First-principles data

At the r2SCAN+rVV10 level, a free-standing (010) slab of monoclinic (P21/c) HfO₂ with 4 cation layers (clean surface) (remark: not checked against measurements; it may have no barrier to the lower form; only metastable) shows a ⟨dM–O⟩ for surface μ_2-O of 2.00 Å, an average Bader charge of surface O_2c of -1.26 e, a ⟨dM–O⟩ for surface μ_3-O of 2.13 Å, an average Bader charge of surface O_3c of -1.31 e, a ⟨dM–O⟩ for surface μ_4-O of 2.22 Å and an average Bader charge of surface O_4c of -1.35 e.
According to r2SCAN+rVV10, a free-standing (011) slab of monoclinic (P21/c) Hf₀.₅Zr₀.₅O₂ with 8 cation layers (alternately stacked hafnium and zirconium planes, uncoated) (remark: not checked against measurements) has a ⟨dM–O⟩ for surface μ_2-O of 1.98 Å, an average Bader charge of surface O_2c of -1.21 e, a ⟨dM–O⟩ for surface μ_3-O of 2.12 Å and an average Bader charge of surface O_3c of -1.33 e.
At the r2SCAN+rVV10 level, a free-standing (010) slab of monoclinic (P21/c) ZrO₂ with 7 cation layers (clean surface) (remark: not checked against measurements) shows a ⟨dM–O⟩ for surface μ_2-O of 1.99 Å, an average Bader charge of surface O_2c of -1.24 e, a ⟨dM–O⟩ for surface μ_4-O of 2.24 Å and an average Bader charge of surface O_4c of -1.38 e.